DFT results

trigonal Eu3Bi2 (P-3m1) by DFT-r2SCAN → net magnetization 4.20 Bohr magnetons per atom
tetragonal CdZnGeSe4 (I-4) by rSCAN (remark: doubtful) → hole conductivity effective mass (directional harmonic mean) 0.344 m_e
orthorhombic Cs2Li4BiSb (Pmm2) by HSEsol+SOC → bulk elastic modulus 16 GPa
hexagonal Mg2CaBN3 (P63/mmc), under biaxial strain of -1.5% in the (0001) plane by SOGGA → lowest zone-center optical phonon frequency (negative if imaginary) 44.95 cm-1